Calculated properties

| crystal | case | theory | remark | result |
|---|---|---|---|---|
| clean m-HfO2(-111) | Cl atom (bonded to 2 Hf of the surface) of reacted SiMe2Cl2 (split into C2H6ClSi (on Hf and O) and Cl (on Hf)), coverage 0.76 × 10¹⁴ cm⁻² | r2SCAN ΔSCF on r2SCAN+rVV10 geometries | not checked against measurements; other products may be lower | core-level Cl 2p3/2 binding-energy shift (relative to Cl bonded to Si in gaseous SiMe2Cl2) -2.25 eV; initial-state part of the Cl 2p3/2 shift (relative to Cl bonded to Si in gaseous SiMe2Cl2) -0.57 eV; final-state (screening) part of the Cl 2p3/2 shift (relative to Cl bonded to Si in gaseous SiMe2Cl2) -1.68 eV |
| clean m-ZrO2(-111) | Cl atom (bonded to 2 Zr of the surface) of reacted PCl3 (split into Cl2P (on O and Zr) and Cl (on Zr)), coverage 0.75 × 10¹⁴ cm⁻² | HSE06 ΔSCF on r2SCAN+rVV10 geometries | not checked against measurements; other products may be lower | Cl 2p3/2 binding energy minus that of Cl bonded to P in gaseous PCl3 -3.11 eV |
| hydroxylated α-cristobalite SiO2(101) (single silanols, 4.9 OH/nm²) | Cl atom (in CH3Cl3Ta; bonded to Ta; accepting an H bond from O; one of 3 alike) of the adsorbed product of the step O-TaCl4* + AlMe3 → O-TaMeCl3* + AlMe2Cl (earlier: TaCl5 binds at O-H and loses Cl as HCl), coverage 0.61 × 10¹⁴ cm⁻² | PBEsol ΔSCF on r2SCAN+rVV10 geometries | not checked against measurements; the product may have lower forms | ΔBE Cl 2p3/2 vs. gaseous TaCl5 reference averaged over 5 Cl atoms bonded to Ta -0.99 eV |
| Si0.5Ge0.5(100) passivated with OH on the Si end and H on the Ge end of every dimer, switching sides from one dimer to the next in the row | Cl atom (bonded to Si of the surface) of reacted Cl2 (split into Cl (on Ge) and Cl (on Si)), coverage 0.82 × 10¹⁴ cm⁻² | PBEsol ΔSCF on r2SCAN+rVV10 geometries | not checked against measurements; one random arrangement of the alloy; other products may be lower | Cl 2p3/2 BE shift (reference: Cl attached to Cl in Cl2 vapor) -4.29 eV |
| bare AlN (10-10) substrate | Cl atom (bonded to 2 Al of the surface) of reacted TaCl5 (split into Cl4Ta (on Al and N) and Cl (on Al)), coverage 1.08 × 10¹⁴ cm⁻² | HSE06 ΔSCF on r2SCAN+rVV10 geometries | not checked against measurements; other products may be lower | ΔBE Cl 2p3/2 vs. gaseous TaCl5 reference averaged over 5 Cl atoms bonded to Ta -2.50 eV |